Formula & Space group & Method & Remark & Conduction-band effective mass [m₀] \\
\hline
BaHfSe₃ & R3̄c & r2SCAN meta-GGA & doubtful & 0.32 \\